{"formula": "trigonal KNaAg2Te2", "sg": "P-3m1", "xc": "HSE", "calculated minimum direct band gap [eV]": 1.309}